According to LDA, the (10-10) surface of NbPdSi [P-62m] (3.7 Å film) (remark: doubtful: it includes the strain energy of another functional's geometry) has a surface energy of 2.6 J/m2.
According to r2SCAN, neutral B in an interstitial position in Ca₃Mg₂Ag [C2/m, No. 12] (pure-element reservoirs, 36-atom supercell) has a formation energy of 1.2 eV.
At the PBEsol+DMFT level, chromium dioxide [Pnma, No. 62] shows a largest lasting moment of a d shell in the paramagnet of 1.952 μB and a largest instantaneous moment of a d shell of 2.366 μB.
According to PBEsol, the (0 1 0) surface plane of yttrium zirconate [C2/m, No. 12] (film thickness 14.1 Å) has an ionization potential of 5.7 eV.